When BCl$_{3}$/W(110), clean surface (coverage 0.88 per nm², intact) is calculated with r²SCAN+rVV10 (remark: at best metastable, as a reacted form is lower in r2SCAN+rVV10), the shortest bond from adsorbate Cl to surface W is 2.54 Å, the shortest bond from adsorbate B to surface W is 2.38 Å and the largest change in B-Cl bond length on adsorption is 0.147 Å.